Calculated properties

orthorhombic CuTiTeO5 in No. 19
functional: r2SCAN+rVV10
largest atom-resolved magnetic moment: 0.64 Bohr magnetons
magnetisation μ0M: 0.00 T
energy of the lowest non-ferromagnetic order relative to the ferromagnetic state: -30 meV per magnetic atom

KCaGd2Y3O5Cl6 in Cm
functional: r²SCAN
largest atom-resolved magnetic moment: 6.88 Bohr magnetons
magnetisation μ0M: 0.00 T
energy of the lowest non-ferromagnetic order relative to the ferromagnetic state: -20.9 meV per magnetic atom

orthorhombic MnCuZnP2 in No. 26
functional: r2SCAN+rVV10
largest atom-resolved magnetic moment: 3.89 Bohr magnetons
magnetisation μ0M: 0.00 T
magnitude of the spin polarization at the Fermi level: 0.00 %
energy of the lowest non-ferromagnetic order relative to the ferromagnetic state: -13 meV per magnetic atom

CoGa2O5 in P-1
functional: r2SCAN+U
largest atom-resolved magnetic moment: 1.08 Bohr magnetons
magnetisation μ0M: 0.00 T
energy of the lowest non-ferromagnetic order relative to the ferromagnetic state: -13 meV per magnetic atom

triclinic Gd2TaO5 in No. 2
functional: r²SCAN
remark: the magnetic order is undecided
largest atom-resolved magnetic moment: 6.85 Bohr magnetons
magnetisation μ0M: 0.00 T
energy of the lowest non-ferromagnetic order relative to the ferromagnetic state: -4 meV per magnetic atom

cubic CoPd6Te in No. 225
functional: r²SCAN
remark: the magnetic order is undecided
largest atom-resolved magnetic moment: 2.36 Bohr magnetons
magnetisation μ0M: 0.27 T
magnitude of the spin polarization at the Fermi level: 14 %
energy of the lowest non-ferromagnetic order relative to the ferromagnetic state: 2 meV per magnetic atom

tetragonal Pr4Mn8GeSi3C4 in No. 99
functional: r²SCAN
remark: 4f moments left out
largest atom-resolved magnetic moment: 2.89 Bohr magnetons
magnetisation μ0M: 0.00 T
magnitude of the spin polarization at the Fermi level: 0.00 %
energy of the lowest non-ferromagnetic order relative to the ferromagnetic state: -122 meV per magnetic atom

orthorhombic Cr4Sb2P3 in No. 31
functional: r2SCAN+rVV10
largest atom-resolved magnetic moment: 3.19 Bohr magnetons
magnetisation μ0M: 0.23 T
magnitude of the spin polarization at the Fermi level: 11 %
energy of the lowest non-ferromagnetic order relative to the ferromagnetic state: -55 meV per magnetic atom

orthorhombic MnFeF5 in No. 71
functional: r2SCAN+U
largest atom-resolved magnetic moment: 4.11 Bohr magnetons
energy of the lowest non-ferromagnetic order relative to the ferromagnetic state: -90.9 meV per magnetic atom

orthorhombic Ca5VP4 in No. 26
functional: r²SCAN
largest atom-resolved magnetic moment: 1.18 Bohr magnetons
magnetisation μ0M: 0.00 T
magnitude of the spin polarization at the Fermi level: 26 %

monoclinic CuNiHfO4 in No. 13
functional: r2SCAN+U
largest atom-resolved magnetic moment: 1.65 Bohr magnetons
magnetisation μ0M: 0.00 T
energy of the lowest non-ferromagnetic order relative to the ferromagnetic state: -90 meV per magnetic atom

monoclinic CoZr3S6 in No. 8
functional: r²SCAN
remark: the magnetic order is undecided
largest atom-resolved magnetic moment: 1.41 Bohr magnetons
magnetisation μ0M: 0.06 T